DFT results

Crystal & Symmetry & System & Functional & Result \\
\hline
Sr$_{2}$HfSnO$_{6}$ & #123 & - & DFT-LDA & ΔE$_{f}$ -3.2 eV per atom \\
SnMoSe$_{4}$ & #187 & +2.25% biaxial strain parallel to (0001) & DFT-LDA & average DOS within approximately ±0.2 eV of the Fermi level 0.302 states/eV per atom \\